First-principles data

Calculations on RbCuSi<sub>2</sub> in P4<sub>2</sub>/mmc, #131 with DFT (PBEsol) (remark: doubtful: it relaxed to a cell whose proportions differ from the given one's by over 8%) yield a lowest optical phonon frequency at Γ (imaginary shown as negative) of -70.10 cm⁻¹.
Calculations on Ir<sub>3</sub>PtPd<sub>3</sub>Al in C2/c, #15 with DFT (PBEsol) yield a lowest optical phonon frequency at Γ (imaginary shown as negative) of 68.18 cm⁻¹.
Calculations on Ba<sub>3</sub>ZnAs<sub>2</sub>O in P4/mmm, #123 with DFT (PBEsol) yield a lowest optical phonon frequency at Γ (imaginary shown as negative) of -128.6 cm⁻¹.
With SevenNet-0 (machine-learned potential), we obtain for La5YAs6 in C2/m a lowest optical phonon frequency at Γ (imaginary shown as negative) of 72.00 cm⁻¹.
With DFT (LDA), we obtain for HgBiP in R3m, #160 a lowest optical phonon frequency at Γ (imaginary shown as negative) of 39.64 cm⁻¹.
Calculations on Sn<sub>3</sub>Ge<sub>3</sub>STe<sub>5</sub> in Cm, #8 with PET-OMAD-S (machine-learned potential) yield a lowest optical phonon frequency at Γ (imaginary shown as negative) of 33.84 cm⁻¹.
With MACE-MPA-0+D3(BJ) (machine-learned potential), we obtain for Ba<sub>4</sub>TiSn<sub>2</sub>RuO<sub>12</sub> in R-3m, #166 a lowest optical phonon frequency at Γ (imaginary shown as negative) of -35.58 cm⁻¹.
Calculations on BaSr<sub>2</sub>Lu<sub>2</sub>O<sub>6</sub> in I4/mmm, #139 with MACE-MPA-0+D3(BJ) (machine-learned potential) yield a lowest optical phonon frequency at Γ (imaginary shown as negative) of -88.27 cm⁻¹.
Calculations on FeCoNi<sub>2</sub> in I4/mmm, #139 with EAM (force field) yield a lowest optical phonon frequency at Γ (imaginary shown as negative) of 189.9 cm⁻¹.
Calculations on Mg4Au3Sb in I4/mmm with DFT (PBEsol) yield a lowest optical phonon frequency at Γ (imaginary shown as negative) of 27.82 cm⁻¹.
With PET-OMat-S (machine-learned potential), we obtain for TiTaCo<sub>3</sub>Cu in R3m, #160 a lowest optical phonon frequency at Γ (imaginary shown as negative) of -45.42 cm⁻¹.
Calculations on In<sub>4</sub>NPAs<sub>2</sub> in P3m1, #156 with PET-OMAD-S (machine-learned potential) yield a lowest optical phonon frequency at Γ (imaginary shown as negative) of 32.90 cm⁻¹.